Simulation summary

Compound	System	Theory	Remark	Initial-state O 1s binding-energy shift (relative to its element's mean in the defect-free film) [eV]	Initial-state O 1s binding-energy shift (relative to the same atom without the defect) [eV]
amorphous InGaZnO4	O atom (bonded to 2 In and 1 Ga; 2.82 Å from the defect) at an O vacancy holding two H (charge +2; as one H on metal and a hydroxyl; the missing O was bonded to 3 In and 1 Zn; nearest metals In at 1.8 Å, Zn at 2.0 Å, In at 2.4 Å, In at 2.6 Å and Ga at 3.5 Å)	r²SCAN	not checked against measurements; a learned potential made the glass; includes a lasting rearrangement of the glass; without the cell's charged background, about 0.2 eV higher per unit of positive charge; with the core hole its sign may differ	0.00	0.15